Ga incorporated on the Cd sublattice (GaCd) in CdCuAgSiTe4 (#82) (1-in-5 replacement) was studied in r2SCAN+D4, where its theoretical largest gap near E_F equals 0.322 eV and its theoretical E_LUMO − E_HOMO equals 0.000 eV.

Within SCAN+rVV10, the neutral Mg vacancy (VMg) (site 1 of 2) in FeRuMg2O6 (#146) (40-atom supercell, elemental reference states) (remark: doubtful: it includes the strain energy of another functional's geometry) is found to have a formation energy of 7.64 eV.

Within r2SCAN+D3(BJ), USOCl2 (R3m) is found to have a volume per atom of 24.2 Å^3/atom.

Ga incorporated on the Cu sublattice (GaCu) (site 1 of 2) in PtCuF6 (#2) (1-in-6 replacement) was studied in HSE06 (remark: doubtful: the k-mesh, or the interpolation on it, may be too coarse), where its theoretical E_LUMO − E_HOMO equals 0.172 eV.